Calculated properties

According to PBEsol, a (110)-oriented surface of monoclinic Au₃In₂Bi₂ intermetallic in C2/m (8.1 Å film) has a N(E) within ~0.2 eV of EF of 0.495 states/eV per atom.